{"formula": "PbYMn2Te8", "sg": "Pmma", "xc": "r2SCAN+rVV10", "net moment [μB per atom]": 0.0}
{"formula": "Mg4GeTe5", "sg": "R-3m", "xc": "r2SCAN+rVV10", "net moment [μB per atom]": 0.0}
{"formula": "HfTi2TaN4", "sg": "P-6m2", "xc": "DFT (r2SCAN)", "net moment [μB per atom]": 0.0}
{"formula": "MoBO3", "sg": "Cmcm", "xc": "r2SCAN+U", "net moment [μB per atom]": 0.0}